First-principles data

Task: estimate the LDA result for Sb2Te3 [R-3m] (+0.75% uniaxial strain along [11-20]).
Answer: energy relative to the unstrained cell 0.303 meV/atom and uniaxial stress, positive in tension 0.415 GPa

Q: What does PBE give for Ga2InN3 [P-3m1]?
A: The density is 7.561 g/cm³, the mean distance to the nearest neighbour is 2.187 Å, the lattice constant a is 3.125 Å, the lattice constant c is 7.692 Å and the mean distance from the Ga site to its 6 nearest neighbours is 2.169 Å.

Q: What does PBEsol give for TaNbC2 [P3m1]?
A: The volume is 11.0 Å³ per atom.

Q: What does PBEsol give for Ca4PSbO [I4mm] (+1.6% biaxial strain in the (001) plane)?
A: The volume is 23.7 Å³ per atom.

Q: What does PBEsol give for Mn2GaAl2Pb [P4mm] (on the lattice of Mn2GaAl2Ge)?
A: The magnetic moment is 0.63 μB per atom.

Task: estimate the PBEsol result for Pt3Co3FeMn [R-3m] (on the lattice of MnFeCo3Ni3).
Answer: mean distance to the nearest neighbour 2.461 Å and mean distance from the Pt site to its 12 nearest neighbours 2.469 Å

When AlAs (F-43m) is measured, the band gap is 2.16 eV (298 K).
Q: What does r2SCAN give for B1 AlAs?
A: The calculated band gap is 0.00 eV.

Q: What does PBE give for Pb2HfTiO6 [Fm-3m] (+0.75% biaxial strain in the (001) plane)?
A: The calculated smallest direct gap is 2.432 eV.